With PBEsol ΔSCF on r2SCAN+rVV10 geometries, we obtain for a C atom (bonded to H and 2 C; C-C 1.37 to 1.44 Å) of intact adsorbed MgCp2 on SiO2 (amorphous, dried, strained and exposed Si, free OH: 1.4/nm²) (coverage 0.69 per nm²) (remark: its lab check passed, but had no case like this; one small patch, and a learned potential made the glass; the surface is metastable, as it has a lower form; partly dissociated, with a bond stretched by over 18%; at best metastable, as a reacted form is lower) a C 1s BE (vs. E_vac of the adsorbate-free surface, one-point calibration to experiment) of 291.29 eV. Calculations on a C atom (in C5H15N2Sn; bonded to 3 H and Sn) of the adsorbed product of the step O-H* + SnMe(NMe2)3 → O-SnMe(NMe2)2* + HNMe2 on hydroxyl-covered wurtzite-type ZnO(0001) bearing 5.6 bridge-bonded OH groups per square nanometer (coverage 0.92 per nm²) with HSE06 ΔSCF on r2SCAN+rVV10 geometries (remark: its lab check passed, but had no case like this; the slab has an unscreened polarization field; the slab's own field lowers the top's lines by roughly 0.2 eV against the substrate's; the product may have lower forms) yield a C 1s BE (vs. E_vac of the adsorbate-free surface, one-point calibration to experiment) of 286.97 eV. Calculations on a C atom (bonded to 2 H and 2 C; 2.7 Å above the adsorbate-free surface's top heavy atom) of intact adsorbed BuSH on uncovered, distorted (100) face of TaN in its cubic phase (coverage 0.65 per nm²) with PBEsol ΔSCF on r2SCAN+rVV10 geometries (remark: its lab check passed, but had no case like this; the thin slab distorts; the surface is metastable, as it has a lower form; the slab is probably too thin, so it may be 0.4 eV off; the hole is probably overscreened in this small cell) yield a C 1s core-level binding energy relative to EF (calibrated against one experimental peak) of 285.93 eV. With r2SCAN ΔSCF on r2SCAN+rVV10 geometries, we obtain for a C atom (in a molecule with no bond to the surface; bonded to 3 H and Al; one of 3 alike) of intact adsorbed Al2Me6 on hydroxylated α-Al2O3(0001), with 15.3 bridging OH per nm² (coverage 0.73 per nm²) (remark: its lab check passed, but had no case like this; partly dissociated, with a bond stretched by over 18%) a C 1s BE (vs. E_vac of the adsorbate-free surface, one-point calibration to experiment) of 287.41 eV. Calculations on a C atom (in CH3Al; bonded to 3 H and Al) of reacted AlHMe2 (split into CH3Al (on F) and CH4 (with no bond to the surface)) on fluorinated monoclinic HfO2(-111) surface (18.3 F/nm²) (coverage 0.76 per nm²) with HSE06 ΔSCF on r2SCAN+rVV10 geometries (remark: its lab check passed, but had no case like this; the surface is metastable, as it has a lower form; other products may be lower) yield a C 1s BE (vs. E_vac of the adsorbate-free surface, one-point calibration to experiment) of 290.87 eV. With PBEsol ΔSCF on r2SCAN+rVV10 geometries, we obtain for a C atom (bonded to 3 H and C; 1.9 Å above the adsorbate-free surface's top heavy atom) of intact adsorbed Si(OEt)4 on β-Si3N4 (0001) surface without adsorbates (coverage 0.67 per nm²) (remark: its lab check passed, but had no case like this; the surface is metastable, as it has a lower form; partly dissociated, with a bond stretched by over 18%) a C 1s BE (vs. E_vac of the adsorbate-free surface, one-point calibration to experiment) of 290.95 eV. Calculations on a C atom (bonded to 2 H, N and C; C-N 1.47 Å, C-C 1.53 Å; one of 3 alike) of intact adsorbed Zr(NEtMe)4 on bare Ru(0001) slab (coverage 0.63 per nm²) with RPBE ΔSCF on r2SCAN+rVV10 geometries (remark: its lab check passed, but had no case like this) yield a C 1s core-level binding energy relative to EF (calibrated against one experimental peak) of 285.34 eV. Calculations on a C atom (bonded to O and 2 C) of intact adsorbed hexafluoroacetylacetone (enol) on bare GaN(10-10) surface (coverage 1.01 per nm²) with PBEsol ΔSCF on r2SCAN+rVV10 geometries (remark: its lab check passed, but had no case like this; at best metastable, as a reacted form is lower; less sure, as electrons probably drifted into a level that the hole pulls down) yield a C 1s BE (vs. E_vac of the adsorbate-free surface, one-point calibration to experiment) of 291.92 eV. Calculations on a C atom (in CHO2; bonded to H and 2 O) of reacted HCOOH (split into CHO2 (on Ti) and H (on O)) on clean rutile-TiO2(110) slab (coverage 0.87 per nm²) with HSE06 ΔSCF on r2SCAN+rVV10 geometries (remark: other products may be lower; less sure, as electrons probably drifted into a level that the hole pulls down) yield a C 1s BE (vs. E_vac of the adsorbate-free surface, one-point calibration to experiment) of 294.88 eV. With HSE06 ΔSCF on r2SCAN+rVV10 geometries, we obtain for a C atom (in C8H26HfN4; bonded to 3 H and N; one of 8 alike) of reacted Hf(NMe2)4 (turned into C8H26HfN4 (with H2 from the slab, on O)) on hydroxylated monoclinic ZrO2(001), with 7.5 bridging OH per nm² (coverage 0.93 per nm²) (remark: its lab check passed, but had no case like this; other products may be lower) a C 1s BE (vs. E_vac of the adsorbate-free surface, one-point calibration to experiment) of 290.90 eV. Calculations on a C atom (in C5H7NiO2; bonded to 3 H and C; one of 2 alike) of the adsorbed product of the step Si-H* + Ni(acac)2 → Si-Ni(acac)* + Hacac on dimerized Si(100) (2×1) with a monolayer of H, one on each dimer atom (coverage 0.85 per nm²) with HSE06 ΔSCF on r2SCAN+rVV10 geometries (remark: its lab check passed, but had no case like this; the product may have lower forms) yield a C 1s BE (vs. E_vac of the adsorbate-free surface, one-point calibration to experiment) of 289.78 eV. Calculations on a C atom (in C2H5; bonded to 3 H and C) of the adsorbed product of the step ZnEt2 → ZnEt* + Et* on W(110), with half a layer of O in threefold hollows (2×1) (coverage 0.88 per nm²) with PBEsol ΔSCF on r2SCAN+rVV10 geometries (remark: its lab check passed, but had no case like this; the product may have lower forms) yield a C 1s core-level binding energy relative to EF (calibrated against one experimental peak) of 284.16 eV. With r2SCAN ΔSCF on r2SCAN+rVV10 geometries, we obtain for a C atom (bonded to 2 H and O, and to 2 Mo of the surface) of intact adsorbed HCHO on bare Mo(110) slab (coverage 0.89 per nm²) a C 1s core-level binding energy relative to EF (calibrated against one experimental peak) of 285.25 eV. With PBEsol ΔSCF on r2SCAN+rVV10 geometries, we obtain for a C atom (in C3NiO3; bonded to O and Ni) of the adsorbed product of the step Ni(CO)4 → Ni(CO)3* + CO* on bare Rh(111) slab (coverage 1.01 per nm²) (remark: its lab check passed, but had no case like this; the product may have lower forms) a C 1s core-level binding energy relative to EF (calibrated against one experimental peak) of 285.91 eV. Calculations on a C atom (in C4H10AlO; bonded to H, O and 2 C) of reacted AlMe2(OiPr) (split into C4H10AlClO (with Cl from the slab, with no bond to the surface) and CH3 (on Ge)) on Cl-terminated Si0.5Ge0.5(100)-(2×1) (one Cl per dimer atom) (coverage 0.82 per nm²) with HSE06 ΔSCF on r2SCAN+rVV10 geometries (remark: its lab check passed, but had no case like this; one random arrangement of the alloy; other products may be lower) yield a C 1s BE (vs. E_vac of the adsorbate-free surface, one-point calibration to experiment) of 291.27 eV. With RPBE ΔSCF on r2SCAN+rVV10 geometries, we obtain for a C atom (bonded to 3 H and C) of intact adsorbed RuCpEt(CO)2 on bare Cu(111) (coverage 1.14 per nm²) (remark: its lab check passed, but had no case like this) a C 1s core-level binding energy relative to EF (calibrated against one experimental peak) of 284.36 eV.